We ran HSE on an Al6PAs5(100) slab (C2, monoclinic) (6.0 Å thick film) and found that its computed smallest valence-to-conduction band gap at the same k-point is 1.051 eV. We ran r²SCAN on a (100)-oriented slab of Ca4GeS5 (thickness ≈ 9 Å, indices referred to the ordered cell) and found that its computed smallest valence-to-conduction band gap at the same k-point is 2.720 eV. When a two-dimensional structure of CuAsF5 (C2/c, monoclinic) (thickness of 2 layers) is calculated with DFT-LDA (remark: not the ground state; doubtful: the k-points may have missed a band edge, or a crossing of bands), the computed smallest valence-to-conduction band gap at the same k-point is 0.526 eV. We ran HSE on a BeAg2SnS4(100) slab (I-4, tetragonal) (8.4 Å thick film) and found that its computed smallest valence-to-conduction band gap at the same k-point is 2.434 eV. When ZnHfN2 (R-3m, rhombohedral) is calculated with HSE, the computed smallest valence-to-conduction band gap at the same k-point is 3.230 eV. We ran HSE on HgS (Pmmn, orthorhombic) and found that its computed smallest valence-to-conduction band gap at the same k-point is 0.757 eV. When HgS (cinnabar (alpha), P3121) is measured, the band gap is 2.1 eV (direct). When an InAlPSb(11-20) slab (P3m1, trigonal) (6.3 Å thick film) is calculated with PBEsol+D3(BJ), the computed smallest valence-to-conduction band gap at the same k-point is 0.691 eV. When the (11-20) surface of LaAgSeTe (R-3m) (11.8 Å film) is calculated with HSE, the computed smallest valence-to-conduction band gap at the same k-point is 2.288 eV. When a GaAl4N2As3(11-20) slab (R3m, rhombohedral) (7.3 Å thick film) is calculated with HISS (remark: doubtful: the cells may differ in a second way, such as a distortion that only some of them made, so their differences needn't come from the stated change), the computed smallest valence-to-conduction band gap at the same k-point is 2.450 eV. When a CdO(0001) slab (P6_3/mmc, hexagonal) (11.8 Å thick film) is calculated with HSE, the computed smallest valence-to-conduction band gap at the same k-point is 1.596 eV. Experiment gives bulk CdO (phase not stated) a smallest direct gap of 2.28 eV (100 K, thermoreflectance). When the (100) surface of ZrNbNO3 (P21) (10.0 Å film) is calculated with LDA (VWN), the computed smallest valence-to-conduction band gap at the same k-point is 2.580 eV. When LiAuP2 (C2/m, monoclinic) is calculated with r²SCAN, the computed smallest valence-to-conduction band gap at the same k-point is 1.657 eV. We ran HISS+SOC on a Li4CaSb2(11-20) slab (R-3m, rhombohedral) (9.3 Å thick film) and found that its computed smallest valence-to-conduction band gap at the same k-point is 1.673 eV. We ran vdW-DF3-opt1 on PbZrF6 (Cmme, orthorhombic) and found that its computed smallest valence-to-conduction band gap at the same k-point is 4.983 eV. When a HgZnO2(110) slab (I-42d, tetragonal) (7.0 Å thick film) is calculated with vdW-DF3-opt1, the computed smallest valence-to-conduction band gap at the same k-point is 1.292 eV. When a cation-ordered orthorhombic ZnTiN2(010) slab (6.5 Å thick film) is calculated with HSE, the computed smallest valence-to-conduction band gap at the same k-point is 3.256 eV. When a CdZn2S3(100) slab (Imm2, orthorhombic) (9.7 Å thick film) is calculated with rev-vdW-DF2, the computed smallest valence-to-conduction band gap at the same k-point is 1.899 eV. We ran HSE06@PBE on a CdSeO4(100) slab (Pmn2_1, orthorhombic) (13.1 Å thick film) and found that its computed smallest valence-to-conduction band gap at the same k-point is 4.244 eV. When the (010) surface of ScBiSe3 (P21/m) (5.9 Å film) is calculated with HSE, the computed smallest valence-to-conduction band gap at the same k-point is 1.542 eV. We ran sX-LDA on a Li2BaCaP2(11-20) slab (P-3m1, trigonal) (4.4 Å thick film) and found that its computed smallest valence-to-conduction band gap at the same k-point is 0.852 eV. When MgZn3Se3Te (P3m1) is calculated with HISS, the computed smallest valence-to-conduction band gap at the same k-point is 1.859 eV and the directional harmonic mean hole mass ⟨1/mh*⟩⁻¹ is 0.337 mₑ. We ran AM05 on a scheelite-type CsTcO4(001) slab (I4_1/a, tetragonal) (13.9 Å thick film) and found that its computed smallest valence-to-conduction band gap at the same k-point is 3.845 eV. We ran r2SCAN+D3(BJ)-ATM on a two-dimensional structure of InGaSeTe (P3m1, trigonal) (thickness of 3 layers) and found that its computed smallest valence-to-conduction band gap at the same k-point is 0.383 eV. We ran HSE on InGaSb2 (Pmc2_1, orthorhombic) and found that its computed smallest valence-to-conduction band gap at the same k-point is 0.375 eV. Experiment gives Ga0.5In0.5Sb (alloy, F-43m) a band gap of 0.34 eV.